First-principles data

BLYP run on Ru5Co4Ni (P4/m) (remark: doubtful: it includes the strain energy of another functional's geometry) finished: formation energy = 0.24 eV/atom
r²SCAN+SOC run on Pt-Cu compound Pt3Cu2 (No. 83) (remark: doubtful: it includes the strain energy of another functional's geometry) finished: formation energy = -0.11 eV/atom
MS-PBEl run on ScTi3AsP (Amm2) (remark: doubtful: it includes the strain energy of another functional's geometry) finished: formation energy = -1.00 eV/atom
HSE06 run on Sc3SiTe2 (No. 12) (remark: doubtful: it includes the strain energy of another functional's geometry) finished: formation energy = -1.21 eV/atom
PBEsol run on Ba3Sr2Ca (Cmmm) finished: formation energy = 0.02 eV/atom
PBEsol run on nickel tantalum sulfide NiTa2S6 (No. 12) (remark: doubtful: it includes the strain energy of another functional's geometry) finished: formation energy = -0.96 eV/atom
r2SCAN run on InGa2AlS6 (C2/c) finished: formation energy = -0.90 eV/atom
r²SCAN+D4 run on MgAg2SiTeS3 (No. 8) (remark: doubtful: it includes the strain energy of another functional's geometry) finished: formation energy = -0.67 eV/atom
MACE-MPA-0+D3(BJ) (machine-learned potential) run on cadmium selenate (CdSeO4) (No. 31) finished: formation energy = -1.07 eV/atom; vs experiment: CdSeO4 (phase not stated): formation enthalpy -151.3 kcal/mol (298 K)
PBEsol run on Co-Ni-Al compound CoNiAl3 (No. 44) finished: formation energy = -0.30 eV/atom
SevenNet-0 (machine-learned potential) run on Gd-Pd-In compound GdPd4In (No. 216) finished: formation energy = -0.66 eV/atom
PET-MAD-S 1.6+D3(BJ) (machine-learned potential) run on ScCl2Br (No. 12) finished: formation energy = -2.40 eV/atom
HSE06 run on Hf-Zr-Ni compound HfZrNi3 (No. 36) finished: formation energy = -0.32 eV/atom
r2SCAN run on Sr2TeH2 (No. 139) finished: formation energy = -1.21 eV/atom
rev-vdW-DF2 run on Hf3S3Se2Te (No. 8) finished: formation energy = -1.44 eV/atom
mBEEF run on BiSb5SeTe8 (Cm), sheet, 1 layer (remark: doubtful: it includes the strain energy of another functional's geometry) finished: formation energy = -0.13 eV/atom
PET-MAD-S 1.6 (machine-learned potential) run on In6Ga2PNAs6 (No. 1) finished: formation energy = -0.29 eV/atom
LDA run on Ti-W compound Ti2W3 (No. 166) (remark: doubtful: it includes the strain energy of another functional's geometry) finished: formation energy = -0.07 eV/atom
HSE06 run on Mg-Ag-Al compound Mg3Ag4Al (No. 139) finished: formation energy = -0.21 eV/atom
PET-OMat-S (machine-learned potential) run on BaRhAg2In4 (R-3m) finished: formation energy = -0.26 eV/atom
HSE06 run on B5P2AsBiSb (No. 1) finished: formation energy = 0.07 eV/atom
LDA run on Ge2Si3 (No. 15) (remark: doubtful: it includes the strain energy of another functional's geometry) finished: formation energy = 0.01 eV/atom
GAM run on Sc-Pt-Al-Ga compound Sc6Pt4AlGa (No. 12) (remark: doubtful: it includes the strain energy of another functional's geometry) finished: formation energy = -0.72 eV/atom
SG4 run on Ti-Cu compound TiCu9 (No. 12) (remark: doubtful: it includes the strain energy of another functional's geometry) finished: formation energy = -0.02 eV/atom
LDA run on Ba2InGaO5 (Cm) (remark: doubtful: it includes the strain energy of another functional's geometry) finished: formation energy = -2.37 eV/atom
HSE06 run on Mg4La2PtPd (Amm2) (remark: doubtful: it includes the strain energy of another functional's geometry) finished: formation energy = -0.71 eV/atom
r²SCAN+D3(BJ) run on Fr3IrF6 (Fm-3m) finished: formation energy = -2.46 eV/atom
PBEsol run on Sr6AsPSb2 (No. 25) finished: formation energy = -1.07 eV/atom
r2SCAN run on Zr2NiZn3 (P63/mmc) finished: formation energy = -0.35 eV/atom
r²SCAN+rVV10 run on TiCr2TeS5 (No. 8) (remark: doubtful: it includes the strain energy of another functional's geometry) finished: formation energy = -1.00 eV/atom
LDA run on Bi2TeSe2 (Cm) finished: formation energy = -0.26 eV/atom; vs experiment: Bi2TeSe2 (R-3m): formation enthalpy -128 kJ/mol
PET-OMAD-S (machine-learned potential) run on strontium yttrium antimonide SrYSb (No. 139) finished: formation energy = -0.89 eV/atom